{"compound": "AlInPBr", "space_group": "Pm", "system": "superlattice with a 4 + 4 repeat", "method": "DFT-PBEsol", "average distance between In and its 4 nearest neighbours [angstrom]": 2.734, "average distance between Al and its 4 nearest neighbours [angstrom]": 2.536}